First-principles data

Pm-3m MgAg(110) on F-43m GaP(110); r²SCAN+rVV10 (remark: this method failed a lab check: work of separation); work of separation 1.31 J/m²
NiSi(101)/Si(111) interface with S substituted for Si, sheet concentration of 1.95×10¹⁴ atoms/cm²; r²SCAN (remark: an idealized interface; this method failed its lab check); energy relative to the main interface site (as an interstitial, in the interior of Si) 3.08 eV; energy relative to the main interface site (in place of Si, in the interior of Si) 3.07 eV; energy relative to the main interface site (in place of Si, in the third atomic layer of Si) 2.34 eV; energy relative to the main interface site (in place of Si, in the first atomic layer of Si) 2.03 eV; energy relative to the main interface site (in place of Si, in the first atomic layer of NiSi) 0.00 eV; energy relative to the main interface site (in place of Si, in the interface) 0.96 eV
trigonal titanium ditelluride (0001)/trigonal MgBe2N2(0001); r²SCAN+rVV10 (remark: this method failed a lab check: work of separation); work of separation 0.37 J/m²
ZrSi on Si(111), with segregated Al; r²SCAN with HSE06 band edges (remark: this method failed its lab check); electron barrier 0.70 eV; hole barrier 0.42 eV
Fm-3m PbS(111) on P21/c NdCuS2(001); r²SCAN+rVV10 with HSE06 band edges (remark: 4f levels left out); valence offset (film less substrate) 1.15 eV
boron phosphide (001) covered by zirconium digermanide; r²SCAN with HSE06 band edges (remark: this method failed a lab check: a barrier's change between two contacts on one III–V crystal; this method failed a lab check: a barrier's change between two nitrides or other such compounds on Si or Ge); electron barrier 1.39 eV; hole barrier 0.56 eV
amorphous Ta0.8Mg0.2O2.2 on GaN; dielectric-dependent PBE0 (remark: a learned potential made the glass); calculated insulator gap 5.910 eV
4H-SiC(0001) covered by potassium; r²SCAN; interface energy 2.63 J/m²
a-HfSiO4 with a crystalline Hf3ZrN4 metal gate; r²SCAN (remark: a learned potential made the glass; this method failed its lab check); effective work function 5.615 eV
Cmc21 MoP2(010) on Pnma MoGe2(001); r²SCAN+rVV10; work of separation 2.64 J/m²; shortest distance across 2.21 Å; contact potential 0.63 eV
film of L21 Co2FeAl(111) on trigonal lanthanum oxysulfide (0001); r²SCAN+rVV10 with HSE06 band edges (remark: this method failed a lab check: a barrier's change between two metals on one substrate); electron barrier 1.12 eV; hole barrier 2.97 eV
SiO2 on Si0.5Ge0.5(001) with H incorporated interstitially at the interface, sheet concentration of 0.81×10¹⁴ atoms/cm²; r²SCAN (remark: another sort of site lies lower; a nearly equal site gives another shift; an idealized interface; this method failed its lab check); segregation energy (from the interior of Si0.5Ge0.5) -0.23 eV; potential step from the dopant (rise of SiO2's bands against Si0.5Ge0.5's) -0.10 eV